Calculated properties

Task: estimate the HSE06 result for hexagonal As1 Be1 Rb1 (P6₃/mmc, hexagonal).
Answer: elastic constant C33 73.29 GPa, elastic constant C44 18.57 GPa, Poisson's ratio (Hill average) 0.198, longitudinal speed of sound in a polycrystal 4.625 km/s, transverse speed of sound in a polycrystal 2.837 km/s and elastic Debye temperature 321.5 K